Simulation summary

step from cyclo[CCCH2CHCHCCH2CH]* and O* (initial state) to cyclo[CCCH2CHCHCCHCH]* and OH* (final state) on the Rh(111) facet by r2SCAN+rVV10//rev-vdW-DF2 (remark: the same calculation in rev-vdW-DF2 missed its lab check; the slab's lower magnetic state isn't used) => activation barrier from the separately adsorbed reactants 1.24 eV
the reaction Ru(acac)2(CO)2* + O* → Ru(acac)(CO)2* + CH3C(O)2CHC(CH3)O* on Ru(10-15), acac: acetylacetonate by r2SCAN+rVV10//rev-vdW-DF2 (remark: the same calculation in rev-vdW-DF2 missed its lab check; a much lower path may exist; DFT didn't follow the whole path) => activation barrier from the separately adsorbed reactants 1.50 eV
the reaction cyclo[CCHCH(O)CHCH]* + O* → cyclo[CCCH(O)CHCH]* + OH* on Mo(321) by optB88-vdW//rev-vdW-DF2 (remark: the same calculation in rev-vdW-DF2 missed its lab check) => activation barrier from the separately adsorbed reactants 1.61 eV
TiF4* + AlCl3* ⟶ AlCl3F* + TiF3* step at the Al-terminated γ-TiAl (110) slab by RPBE//rev-vdW-DF2 => activation barrier from the separately adsorbed reactants 0.97 eV
reaction Ta(CH3)I4* + H* → TaI4* + CH4* on Al-terminated Al3Ta(110) by rev-vdW-DF2 (remark: this method missed its lab check) => activation barrier from the separately adsorbed reactants 0.74 eV
the reaction TiCl4* + SiI3* → TiCl3* + SiClI3* on Si-terminated C54-TiSi2(111) by r2SCAN+rVV10//rev-vdW-DF2 (remark: the same calculation in rev-vdW-DF2 missed its lab check; further bonds break past the saddle) => activation barrier from the separately adsorbed reactants 0.82 eV
the reaction Ti(CH3CH(CH2)CH3)CpCl2* + H* → TiCpCl2* + CH3CH(CH3)CH3* on Al-terminated Al3Ti(110) by r2SCAN+rVV10//rev-vdW-DF2 (remark: the same calculation in rev-vdW-DF2 missed its lab check) => activation barrier from the separately adsorbed reactants 0.78 eV
elementary step CH3CH2OH* + Cl* → CH3CH2O* + HCl* on W(110) by rev-vdW-DF2 (remark: this method missed its lab check; a lower path, on which other bonds change too, may exist) => activation barrier from the separately adsorbed reactants 1.36 eV
NH* + O* → OH* + N* on Cu(111) by r2SCAN+rVV10//rev-vdW-DF2 (remark: the same calculation in rev-vdW-DF2 missed its lab check) => activation barrier from the separately adsorbed reactants 1.65 eV
NH3* + Cl* → NH2* + HCl* on the N-terminated ε-TaN(10-11) surface by rev-vdW-DF2 (remark: this method missed its lab check; freeing the products takes more than this barrier; only an estimate, as no saddle converged; a reactant or product has no intact minimum) => activation barrier from the separately adsorbed reactants 2.00 eV
the reaction ScI3* + Al* → ScI2* + AlI* on Al/Sc-terminated Al3Sc(111) by r2SCAN+rVV10//rev-vdW-DF2 (remark: the same calculation in rev-vdW-DF2 missed its lab check) => activation barrier from the separately adsorbed reactants 0.88 eV
the reaction CH3C(O)O* + O* → CH2C(O)O* + OH* on Ir(211) by r2SCAN+rVV10//rev-vdW-DF2 (remark: the same calculation in rev-vdW-DF2 missed its lab check) => activation barrier from the separately adsorbed reactants 2.12 eV
surface reaction Rh(CH2CHCH2)2(ads) + H(ads) → Rh(CH2CHCH2)(ads) + CH3CHCH2(ads) on the Si-terminated (011) surface of MnP-type RhSi (lattice parameters b < a < c) by optB88-vdW//rev-vdW-DF2 (remark: the same calculation in rev-vdW-DF2 missed its lab check; the saddle is only one stage's, and another may be higher; DFT didn't follow the whole path) => activation barrier from the separately adsorbed reactants 0.84 eV
the reaction iPr-amd* + CH3CH2OH* → HiPr-amd* + CH3CH2O* on Co(0001), HiPr-amd: N,N'-diisopropylacetamidine, iPr-amd: N,N'-diisopropylacetamidinate by optB88-vdW//rev-vdW-DF2 (remark: the same calculation in rev-vdW-DF2 missed its lab check) => activation barrier from the separately adsorbed reactants 0.16 eV
Ni(tmeda)Cl2* + Al(CH3)3* → Ni(tmeda)Cl* + Al(CH3)3Cl* on the Al/Ni-terminated NiAl(110) surface, tmeda: tetramethylethylenediamine by RPBE//rev-vdW-DF2 (remark: close to its periodic image, so may depend on the cell's size; the path may rise further; only an estimate, as no saddle converged; further bonds break past the saddle) => activation barrier from the separately adsorbed reactants 0.80 eV
the reaction Nb(CH3)3Cl2* + SiCl3* → Nb(CH3)3Cl* + SiCl4* on Si-terminated NbSi2(10-12) by r2SCAN+rVV10//rev-vdW-DF2 (remark: the same calculation in rev-vdW-DF2 missed its lab check; the surface itself rearranges; only an estimate, as no saddle converged) => activation barrier from the separately adsorbed reactants 1.35 eV
reaction Mo(N(CH3)2)(NH2)* + H* → Mo(NH2)* + HN(CH3)2* on Mo/N-terminated β-Mo2N(001) by optB88-vdW//rev-vdW-DF2 (remark: the same calculation in rev-vdW-DF2 missed its lab check; the saddle is only one stage's, and another may be higher; DFT didn't follow the whole path) => activation barrier from the separately adsorbed reactants 1.65 eV
the reaction MoBr4* + SiI3* → MoBr3* + SiBrI3* on Si-terminated tetragonal MoSi2(112) by rev-vdW-DF2 (remark: this method missed its lab check; close to its periodic image, so may depend on the cell's size; the path may rise further; only an estimate, as no saddle converged) => activation barrier from the separately adsorbed reactants 1.59 eV
the reaction Si3H8* + Br* → SiH3SiH2SiH2* + HBr* on Si-terminated TaSi2(10-12) by RPBE//rev-vdW-DF2 => activation barrier from the separately adsorbed reactants 1.48 eV
reaction Ni(CH2CHCH2)(Cp)* + H* → Ni(CH2CHCH2)* + CpH* on Ni(111) by RPBE//rev-vdW-DF2 (remark: the path may rise further; a lower path, on which other bonds change too, may exist; only an estimate, as no saddle converged) => activation barrier from the separately adsorbed reactants 0.53 eV
reaction Ir(Me-amd)* + H* → Ir* + HMe-amd* on Al/Ir-terminated IrAl(110), HMe-amd: N,N'-dimethylacetamidine, Me-amd: N,N'-dimethylacetamidinate by r2SCAN+rVV10//rev-vdW-DF2 (remark: the same calculation in rev-vdW-DF2 missed its lab check) => activation barrier from the separately adsorbed reactants 1.51 eV
H2(ads) + F(ads) → HF(ads) + H(ads) on Al-terminated RuAl(100) by RPBE//rev-vdW-DF2 (remark: the top lies below the separated reactants or products) => activation barrier from the separately adsorbed reactants 1.51 eV
Al(C2H5)3Cl(a) + Cu(a) → Al(C2H5)2Cl(a) + Cu(C2H5)(a) on θ-CuAl2(001) (Al-terminated) by r2SCAN+rVV10//rev-vdW-DF2 (remark: the same calculation in rev-vdW-DF2 missed its lab check; the surface itself rearranges; the path may rise further; only an estimate, as no saddle converged) => activation barrier from the separately adsorbed reactants 0.50 eV
reaction RhCp(CO)2* + H* → Rh(CO)2* + CpH* on Al/Rh-terminated RhAl(110) by RPBE//rev-vdW-DF2 (remark: the saddle has no imaginary mode on a rigid slab; the saddle is only one stage's, and another may be higher; the barrier may be too low, as DFT didn't follow the whole path; DFT didn't follow the whole path) => activation barrier from the separately adsorbed reactants 1.19 eV